Simulation summary

formula & symmetry & case & functional & result \\
\hline
La2NiP2 & #139 & +3% equibiaxial strain in (100), other strain components zero & HSE06 & lowest Γ-point phonon frequency excluding acoustic modes (imaginary reported as negative) 66.70 cm-1 \\
CeFeGe3 & #107 & at a pressure of 7.5 GPa & PBEsol & lowest Γ-point phonon frequency excluding acoustic modes (imaginary reported as negative) 117.1 cm-1 \\
Ta4N2PAs & P-6m2 & - & MACE-MPA-0 (machine-learned potential) & lowest Γ-point phonon frequency excluding acoustic modes (imaginary reported as negative) 73.56 cm-1 \\
YCuOS & P4/nmm & at 5 GPa & HSE06 & lowest Γ-point phonon frequency excluding acoustic modes (imaginary reported as negative) 68.59 cm-1 \\
LiLuPdSn & #216 & - & LDA & lowest Γ-point phonon frequency excluding acoustic modes (imaginary reported as negative) 140.8 cm-1; optical birefringence (extraordinary minus ordinary) 0.000 \\
A15 Mo3Sn & - & biaxial ε∥ = -0.8%, (110) plane & PBEsol & lowest Γ-point phonon frequency excluding acoustic modes (imaginary reported as negative) 105.4 cm-1 \\
GdIr2Ga2 & #139 & under uniaxial strain of +2% in the [001] direction & HSE06 & lowest Γ-point phonon frequency excluding acoustic modes (imaginary reported as negative) 71.87 cm-1 \\
Sr2PbSnO6 & #14 & at a pressure of 4 GPa & PBEsol & lowest Γ-point phonon frequency excluding acoustic modes (imaginary reported as negative) 79.80 cm-1 \\
MoAs & #129 & cell parameters taken from MoSi & LDA & lowest Γ-point phonon frequency excluding acoustic modes (imaginary reported as negative) 173.2 cm-1 \\
Pt2AuAl & #123 & - & MACE-MPA-0 (machine-learned potential) & lowest Γ-point phonon frequency excluding acoustic modes (imaginary reported as negative) 68.31 cm-1 \\
Zr2NbCo2 & Immm & +3.6% biaxial strain in the (001) plane & MACE-MPA-0 (machine-learned potential) & lowest Γ-point phonon frequency excluding acoustic modes (imaginary reported as negative) 77.61 cm-1 \\
InAl3P4 & Cm & - & r²SCAN & lowest Γ-point phonon frequency excluding acoustic modes (imaginary reported as negative) 78.00 cm-1 \\